Calculated properties

formula & space group & method & result \\
\hline
AuGeSb$_2$ & #122 & r2SCAN+rVV10 & ρλ figure of merit along the worst transport axis 24.6 ×10⁻¹⁶ Ω m² \\
Y$_3$Al$_5$ & #62 & DFT-r2SCAN & ρλ figure of merit along the worst transport axis 31.2 ×10⁻¹⁶ Ω m² \\
CaPd3Ge2 & C2/m & DFT-r2SCAN & ρλ figure of merit along the worst transport axis 41.5 ×10⁻¹⁶ Ω m² \\
Sc$_3$Ir$_4$Sn & #166 & DFT-r2SCAN & ρλ figure of merit along the worst transport axis 20.9 ×10⁻¹⁶ Ω m²; current spin polarisation P 92 % \\
SrPd2Si2 & P4/nmm & DFT-r2SCAN & ρλ figure of merit along the worst transport axis 35.5 ×10⁻¹⁶ Ω m² \\
Y$_2$Rh$_3$PdGe$_4$ & #115 & DFT-r2SCAN & ρλ figure of merit along the worst transport axis 41.0 ×10⁻¹⁶ Ω m² \\
CaY$_4$S$_4$ & #12 & DFT-r2SCAN & ρλ figure of merit along the worst transport axis 31.9 ×10⁻¹⁶ Ω m² \\
CuNb$_4$S$_8$ & #194 & DFT-r2SCAN & ρλ figure of merit along the worst transport axis 63.4 ×10⁻¹⁶ Ω m² \\